Simulation summary

r2SCAN predicts that TaMo<sub>8</sub> [I4/mmm] has a volume of 16 Å³/atom.